Calculated properties

| Crystal | Space group | Method | Formation energy [eV/atom] | expt. |
|---|---|---|---|---|
| O1 Zn1 | P63/m | DFT (r2SCAN) | -1.5 | O1 Zn1 (zincite, P63mc): formation enthalpy = -348.28 kJ/mol (298 K) |